First-principles data

formula & symmetry & method & result \\
\hline
Ni2CaSb & R-3m, no. 166 & r2SCAN & Ca-3d N(E_F) per eV per Ca atom 0.20; Ni-3d N(E_F) per eV per Ni atom 0.69; Sb-5s N(E_F) per eV per Sb atom 0.016; Sb-5p N(E_F) per eV per Sb atom 0.45 \\
ScInSnCl6 & P312 & r²SCAN+rVV10 & Sc–Cl nearest-neighbor distance 2.50 Å; Sn–Cl nearest-neighbor distance 2.82 Å; In–Cl nearest-neighbor distance 3.12 Å \\